At the rev-vdW-DF2 level, the reaction H2O* + O* → 2 OH* on Mo(110) (remark: not checked against measurements) shows a surface reaction energy ΔE, each adsorbate in its own cell of -0.32 eV.
According to rev-vdW-DF2, CH₃C(C)C(CH)(CH₃)O* + O* -> CH₃C(C)C(C)(CH₃)O* + OH* on Ru (0001) (remark: not checked against measurements) has a surface reaction energy ΔE, each adsorbate in its own cell of 0.34 eV.